Calculated properties

We ran r²SCAN on InYTeO6 [P-31c] and found that its electron mass (in the ab plane) is 0.41 m_e and its electron mass (along c) is 0.48 m_e.
When TaAgBaS4 [P2_1/m] is calculated with r²SCAN+rVV10, the electron mass (along b) is 1.7 m_e, the electron mass (at 3° from [101]) is 2.1 m_e and the electron mass (at 22° from a) is 4.0 m_e.
When Y2CoS2O14Te2 [P-1] is calculated with r²SCAN+U, the electron mass (at 4° from a) is 4.5 m_e and the electron mass (at 11° from [111]) is 48 m_e.
When Rh5FrS8 [C2/m] is calculated with r²SCAN, the electron mass (at 21° from [101]) is 0.91 m_e, the electron mass (along b) is 1.4 m_e and the electron mass (at 19° from [10−1]) is 34 m_e.